First-principles data

| compound | space group | case | functional | average nearest-neighbor distance [angstrom] | average distance from the Al site to its 14 nearest neighbors [angstrom] |
|---|---|---|---|---|---|
| CoAlNb | P6_3/mmc, no. 194 | keeping the NbRuCo lattice | DFT (r2SCAN) | 2.507 | 2.755 |